Calculated properties

We ran revPBE+D3 on W₁₈O₄₉ [P2/m] and found that its spin moment of tungsten is 0.00 μ_B.